1. monoclinic ZrO₂ (P2₁/c, monoclinic), molybdenum-on-zirconium substitution (Mo(Zr)), charge 0, spin 1, about C1 symmetry, nucleus: Zr with 7 O at 2.06 to 2.26 Å, 3.45 Å from the atom with the most spin: DD-PBE0 on HSE06 geometries (remark: hardly checked against measurements for such a metal; the isotropic part lacks core polarization) axial hyperfine parameter b of ⁹¹Zr (defined by A∥ = a + 2b) -0.39 MHz